Cd3S2Te (space group P3m1) by HISS+SOC -> calculated band gap 0.75 eV
Cu2ZnSnSe4 (space group I-42m), Bi substituting for Cu, 1 in 10 by r²SCAN -> lattice parameter a 5.788 Å, lattice constant c 11.53 Å, ⟨d⟩ from the doped site to its 4 NNs 2.824 Å, per-atom volume change ΔV/V0 4.349 %
TaTi2Si6 (space group C222), (001) surface plane, 6.5 Å film by r²SCAN -> electron work function 3.93 eV
Cu3Ir2Mo3 (space group R32), neutral copper-site vacancy, 32-atom cell, from the pure elements by MACE-MPA-0 (machine-learned potential) -> formation enthalpy 0.88 eV
Pd3Ta (space group P21/m), (100) surface plane, 9.5 Å film by HSE06 -> electron work function 4.75 eV
Pt6CaB2 (space group P-31m), neutral carbon at an interstitial site, 27-atom cell by r2SCAN+SOC -> density of states within about 0.4 eV of the Fermi energy 0.257 states/eV per atom
FeCaC, (100)-oriented film, about 12 Å thick (on the ordered crystal's own axes) by PBEsol -> density of states within about 0.2 eV of the Fermi energy 0.569 states/eV per atom
ZnNiPt2 (space group I4/mmm) by PBEsol -> formation energy per atom -0.30 eV atom⁻¹
ZnTe (space group F-43m), Hf substituting for Zn, 1 in 16 by DSH -> calculated largest eigenvalue gap in the neighborhood of the Fermi level 1.657 eV, calculated HOMO-LUMO gap 0.876 eV, total spin moment ms of the cell 2 μB, highest spin magnetic moment among all atomic sites 0.889 μB; vs experimental value: undoped ZnTe (cubic, F-43m): band gap 2.2 eV (298 K)
MoLuRa2O6 (space group Fm-3m), (110) surface plane, 5.9 Å film by r²SCAN -> calculated band gap 0.00 eV
Au5Cu, (010) film, about 8 Å thick ({11-20} on the underlying hexagonal axes), with Li for the outermost Au by HSE06 -> electron work function 2.89 eV
FeMnSc2CGe2 (space group Cm), (010) surface plane, 3.7 Å film by PET-OMat-S (machine-learned potential) -> γ_surf 1.71 J m⁻²